tetragonal LaCuGa$_{2}$Al$_{4}$ [#123] was studied in r²SCAN, where its average QTAIM atomic volume of La equals 22.7 Å^3, its average QTAIM atomic volume of Cu equals 25.7 Å^3, its average QTAIM atomic volume of Ga equals 26.7 Å^3 and its average QTAIM atomic volume of Al equals 11.6 Å^3. Within r2SCAN+U, orthorhombic NaNpO$_{2}$(CO$_{3}$) [#31] is found to have an average QTAIM atomic volume of Na of 9.0 Å^3, an average QTAIM atomic volume of Np of 15.7 Å^3, an average QTAIM atomic volume of C of 3.4 Å^3 and an average QTAIM atomic volume of O of 16.6 Å^3. Within r2SCAN+U, CrRuO4 [Cmmm] is found to have an average QTAIM atomic volume of Cr of 7.2 Å^3, an average QTAIM atomic volume of Ru of 10.1 Å^3 and an average QTAIM atomic volume of O of 10.9 Å^3. Within r²SCAN, tetragonal Ba$_{4}$Sc$_{3}$O$_{10}$ [#139] is found to have an average QTAIM atomic volume of Ba of 23.3 Å^3, an average QTAIM atomic volume of Sc of 8.1 Å^3 and an average QTAIM atomic volume of O of 14.5 Å^3.